DFT results

Crystal; Case; Functional; Remark; As 3d5/2 BE (vs. E_vac of the adsorbate-free surface, one-point calibration to experiment) [eV]
bare GaAs(110); "surface As atom (bonded to Ga, and to F and Cl of the adsorbate; 2.0 Å above the adsorbate-free surface's top heavy atom) beside reacted ClF3 (split into Cl (on As), F (on As) and 2 × F (on Ga)), coverage 0.74 per nm²"; r2SCAN ΔSCF on r2SCAN+rVV10 geometries; "its lab check passed, but had no case like this; its calibration, in a metal, may not carry over; other products may be lower"; 47.86
hydroxylated monoclinic ZrO2(-111), with 4.5 bridging OH per nm²; As atom (bonded to 3 H, and to Zr of the surface) of intact adsorbed AsH3, coverage 0.75 per nm²; HSE06 ΔSCF on r2SCAN+rVV10 geometries; "its lab check passed, but had no case like this; its calibration, in a metal, may not carry over"; 48.05